SiO2 in C2/c, monoclinic; r²SCAN; min. O–1NN distance: 1.602 angstrom; longest O–X distance (X = first-shell neighbor): 1.617 angstrom
WMoO6 in P4mm, at 6 GPa; GGA-PBEsol (remark: doubtful); min. O–1NN distance: 1.718 angstrom